Relaxed structures from a DFT study of La on Al's site in InAl7N8 (Cm)

They can include metastable forms and reference structures, such as a clean host or a free molecule. Learned potentials proposed many of the starting structures, and made any amorphous part.

A periodic cell (Al27In4LaN32, charge +2), relaxed in HSE06:
64
Lattice="-5.0701 6.3149 5.4776 5.0701 6.3149 -5.4776 -5.1002 6.3149 -5.4806" pbc="T T T"
Al 0.072 10.923 -8.261
N -0.747 9.477 -7.443
La -2.525 12.755 -7.394
Al -2.645 9.403 -7.329
N -0.177 12.61 -7.266
Al -0.042 6.304 -5.453
Al -5.119 9.469 -5.455
N -3.18 9.469 -5.463
In -0.019 9.483 -5.503
N 2.084 9.536 -5.528
N -3.17 15.76 -5.471
N 1.917 6.313 -5.427
N -3.051 12.612 -5.239
Al 2.545 7.96 -4.699
Al -2.558 7.88 -4.592
N -0.703 7.787 -4.531
N -5.767 7.979 -4.454
N -5.759 10.905 -4.451
Al -2.565 11.01 -4.451
N -0.673 11.151 -4.465
N -5.75 14.328 -4.457
N -5.758 17.257 -4.465
Al -2.558 14.215 -4.435
N 1.705 8.293 -2.977
N 1.811 4.537 -2.845
Al -0.06 4.681 -2.768
Al -0.2 7.946 -2.778
Al -4.968 7.999 -2.785
N -3.118 4.714 -2.748
N -3.099 7.907 -2.745
Al -5.11 11.027 -2.713
N -3.21 11.003 -2.665
Al -0.041 11.082 -2.714
Al -5.112 14.213 -2.713
N -3.205 14.241 -2.663
N -0.611 6.315 -1.973
N -5.82 9.428 -1.955
N -0.746 12.63 -1.955
N -0.598 3.13 -1.806
Al -2.49 3.157 -1.841
Al -2.554 6.302 -1.841
Al -2.504 9.481 -1.814
N -0.609 9.502 -1.806
Al -7.686 9.631 -1.808
Al -7.587 12.644 -1.834
N -5.671 12.616 -1.821
Al -2.629 12.62 -1.824
N -3.076 6.314 0.023
In -0.047 6.298 0.046
N -2.976 9.422 -0.027
In -5.07 9.452 -0.001
Al -0.028 9.461 0.032
N -8.077 12.615 -0.018
In -0.002 12.614 -0.021
Al -4.985 6.304 0.165
Al -2.545 10.979 0.894
Al -7.609 11.053 0.91
Al -2.518 4.728 0.956
N -5.741 7.774 1.01
Al -2.516 7.904 0.968
N -5.754 11.144 0.97
N -3.193 4.805 2.744
N -3.184 7.832 2.752
Al -5.095 7.864 2.765

A periodic cell (Al27In4LaN32, charge +2), relaxed in DD-RSH-CAM:
64
Lattice="-5.0701 6.3149 5.4776 5.0701 6.3149 -5.4776 -5.1002 6.3149 -5.4806" pbc="T T T"
Al 0.075 10.915 -8.267
N -0.747 9.478 -7.445
La -2.526 12.734 -7.398
Al -2.645 9.399 -7.334
N -0.174 12.612 -7.268
Al -0.045 6.305 -5.451
Al -5.119 9.473 -5.455
N -3.177 9.471 -5.464
In -0.023 9.484 -5.503
N 2.084 9.533 -5.525
N -3.169 15.762 -5.47
N 1.918 6.312 -5.427
N -3.052 12.616 -5.238
Al 2.549 7.96 -4.703
Al -2.556 7.88 -4.592
N -0.704 7.786 -4.529
N -5.766 7.983 -4.456
Al -2.564 11.017 -4.45
N -0.672 11.154 -4.463
N -5.753 14.331 -4.455
N -5.76 17.255 -4.465
N -5.759 10.904 -4.449
Al -2.557 14.212 -4.433
N 1.706 8.292 -2.976
N 1.805 4.527 -2.853
Al -0.063 4.679 -2.772
Al -0.204 7.945 -2.778
Al -4.967 8.01 -2.791
N -3.12 4.716 -2.746
N -3.101 7.906 -2.744
Al -5.109 11.03 -2.715
N -3.209 11.004 -2.666
Al -0.04 11.083 -2.713
Al -5.113 14.214 -2.714
N -3.205 14.243 -2.662
N -0.606 6.314 -1.974
N -5.818 9.431 -1.956
N -0.745 12.63 -1.956
N -0.601 3.131 -1.806
Al -2.491 3.158 -1.838
Al -2.548 6.303 -1.84
Al -2.504 9.481 -1.814
N -0.611 9.501 -1.808
Al -7.681 9.633 -1.805
Al -7.589 12.643 -1.833
N -5.673 12.617 -1.821
Al -2.626 12.62 -1.826
N -3.077 6.313 0.024
N -2.975 9.42 -0.03
In -5.072 9.454 0.001
Al -0.03 9.46 0.031
N -8.076 12.616 -0.017
In -0.004 12.614 -0.02
In -0.05 6.3 0.051
Al -4.982 6.305 0.174
Al -2.545 10.973 0.891
Al -7.608 11.056 0.912
Al -2.516 4.727 0.957
N -5.74 7.773 1.013
Al -2.516 7.904 0.967
N -5.757 11.148 0.97
N -3.192 4.802 2.746
N -3.185 7.83 2.752
Al -5.096 7.864 2.766
